First-principles data

Ni4Au2CuAg2 in C2/m, no. 12
functional: DFT-HSE06
density of states within about 0.4 eV of the Fermi level: 0.261 states/eV per atom
spin polarisation near the Fermi level: -16.56 %
largest spin moment on one atom: 0.991 μB

Zr6VSb2 in P-62m
functional: MACE-MPA-0 (machine-learned potential)
formation energy: -0.45 eV per atom

RbFeS2O8 in P-3, no. 147, F incorporated on the O sublattice (4-fold site), on 1 of 24 sublattice sites
functional: DFT-PBEsol
remark: not the ground state
net spin moment of the cell: 14 μB
largest spin moment on one atom: 3.785 μB

Fe3RhPd2(100) slab in Cmmm, no. 65, thickness t = 3.8 Å
functional: PBEsol+SOC
density of states within about 0.2 eV of the Fermi level: 1.167 states/eV per atom
largest spin moment on one atom: 3.100 μB
largest orbital moment on one atom, in size: 0.075 μB

Ba2Au2Sn in Immm, (010) surface, 6.4 Å film
functional: DFT-r2SCAN
mean distance to the nearest neighbour: 2.997 Å
distance between the film's outermost nuclei: 6.061 Å
shortest distance between two atoms: 2.725 Å

Mg2IrAl3 in R-3m, neutral H interstitial, 24-atom cell, from the pure elements
functional: MS-PBEl
remark: doubtful: it includes the strain energy of another functional's geometry
formation energy: 0.48 eV

CuCdZn2O4 in P3m1, no. 156
functional: DFT-PBEsol
density of states within about 0.4 eV of the Fermi level: 0.477 states/eV per atom
spin polarisation near the Fermi level: -15.07 %
largest spin moment on one atom: 0.190 μB

ZrMn2B2(100) slab in I4/mmm, no. 139, thickness t = 8.4 Å
functional: DFT-r2SCAN
work function: 4.14 eV

Y3PtAl3Si2 in P-62m, no. 189
functional: optB88-vdW
density of states within about 0.4 eV of the Fermi level: 0.382 states/eV per atom

HfAg5 in P4/mmm, no. 123
functional: optB88-vdW
density of states within about 0.4 eV of the Fermi level: 0.496 states/eV per atom

ordered Ta2Ge0.5Si0.5(101) slab in P4/mcc, no. 124, thickness t = 7.9 Å
functional: r²SCAN+SOC
work function: 4.06 eV

ordered TiMoS2.5Te1.5 in P3m1, no. 156, neutral S monovacancy (site 3 of 5), 36-atom host supercell
functional: DFT-HSE06
density of states within about 0.4 eV of the Fermi level: 0.177 states/eV per atom

TaW4S9Te in R3m, no. 160, neutral S monovacancy (site 6 of 9), 45-atom host supercell
functional: optB88-vdW
density of states within about 0.4 eV of the Fermi level: 0.129 states/eV per atom

La3CrAlS7 in P63, no. 173, Cl incorporated on the S sublattice (site 1 of 3), on 1 of 14 sublattice sites
functional: DFT-HSE06
remark: doubtful: the run may have ended in a false, metastable or unconverged electronic or spin state
calculated gap between filled and empty levels: 0.000 eV

HfZr5N5 in C2/m, no. 12
functional: PET-OMat-S (machine-learned potential)
shear modulus (Hill average): 118.0 GPa
Young's modulus (Hill average): 299.1 GPa
Poisson's ratio (Hill average): 0.268
longitudinal speed of sound in a polycrystal: 6.782 km/s
transverse speed of sound in a polycrystal: 3.821 km/s
elastic Debye temperature: 536.0 K

Y3CuO6 in P-1, no. 2
functional: r²SCAN+D3(BJ)
remark: doubtful: it includes the strain energy of another functional's geometry
formation energy: -3.12 eV per atom

Nb2NiSi2 in C2/m, no. 12
functional: DFT (LDA)
density of states within about 0.4 eV of the Fermi level: 0.355 states/eV per atom

PdNi2Ag3In9 in P3m1, no. 156, Zn incorporated on the Ag sublattice (site 3 of 3), on 1 of 9 sublattice sites
functional: DFT-r2SCAN
lattice constant a: 4.614 Å
lattice constant c: 16.54 Å
mean distance from the doped site to its 11 nearest neighbours: 2.899 Å
change in volume per atom: -0.135 %

YbCo3 in R-3m, no. 166, Ru incorporated on the Co sublattice (site 2 of 3), 11.1% Ru substitution
functional: DFT-PBEsol
remark: doubtful
density of states within about 0.4 eV of the Fermi level: 2.623 states/eV per atom
net spin moment of the cell: 11.52 μB

CaMgIn(100) slab in P4/nmm, no. 129, thickness t = 13.3 Å
functional: DFT-r2SCAN
work function: 3.26 eV

Au2Ga2Sn in P63/mmc, Al substituting for Ga, 1 in 12
functional: PET-OMAD-S (machine-learned potential)
substitution energy: -0.26 eV

CsLiPbSe2 in C2/m, (010) surface, 9.0 Å film
functional: r²SCAN+rVV10
electron affinity: 1.48 eV

Sr6Rh2Ag in P-31m, no. 162
functional: WC
density of states within about 0.4 eV of the Fermi level: 0.576 states/eV per atom

LaScGa2 in P4/mmm, no. 123, Li incorporated on the Ga sublattice, 12.5% Li substitution
functional: DFT-r2SCAN
density of states within about 0.4 eV of the Fermi level: 0.580 states/eV per atom

MgCd4Se5, (010) film, about 9 Å thick ({110} on the underlying cubic axes)
functional: HISS
calculated band gap: 2.90 eV

CrIr3Ru2 in Amm2, no. 38
functional: DFT-r2SCAN
volume: 13.6 Å³ per atom

Ga3BAs4 in P1, no. 1, neutral As monovacancy (site 1 of 4), supercell size: 32 atoms, reference: pure elements
functional: SevenNet-l3i5 (machine-learned potential)
formation energy: 1.81 eV

TiNbFe4(10-10) slab in P-3m1, no. 164, thickness t = 8.1 Å
functional: DFT-r2SCAN
remark: doubtful
work function: 4.24 eV

IrRh6Zn in P4/mmm, Ru substituting for Rh (next to 4 Ir and 8 Rh), 1 in 24
functional: HSE12s
density of states within about 0.4 eV of the Fermi level: 0.629 states/eV per atom

Ti4VN4 in I4/m
functional: PBEsol+SOC
density of states within about 0.2 eV of the Fermi level: 0.474 states/eV per atom

Si3Ge2Sn in Cm, (010) surface, 4.0 Å film, hydrogen-capped
functional: DFT (LDA)
electron affinity: 3.01 eV

Sc3Zr(11-20) slab in P-6m2, no. 187, thickness t = 9.8 Å
functional: DFT-r2SCAN
surface energy: 1.38 J/m²